Simulation summary

At the r2SCAN level, a Zn atom (bonded to 4 O; 3.43 Å from the defect) at interstitial H (charge +1; as a hydroxyl; nearest metals Ga at 2.4 Å, In at 2.6 Å, Zn at 3.2 Å, Zn at 3.4 Å and Ga at 3.8 Å) in low-density amorphous InGaZnO4 (5.24 g/cm³) (remark: such values missed their lab check; a learned potential made the glass; the structure isn't a minimum in HSE06) shows a quadrupole coupling C_Q of ⁶⁷Zn of 27.7 MHz and a field-gradient asymmetry η of 0.64.
According to r2SCAN, a Zn atom (bonded to 5 O; 1.97 Å from the defect) at an O vacancy holding one H (charge +1; as H on metal; the missing O was bonded to 1 In and 3 Zn; nearest metals In at 1.9 Å, Zn at 2.0 Å, Zn at 2.0 Å, Zn at 2.3 Å and Zn at 3.4 Å) in amorphous indium zinc oxide with an atomic In:Zn ratio of 1:3 (remark: such values missed their lab check; a learned potential made the glass; includes a lasting rearrangement of the glass) has a quadrupole coupling C_Q of ⁶⁷Zn of 16.0 MHz and a field-gradient asymmetry η of 0.58.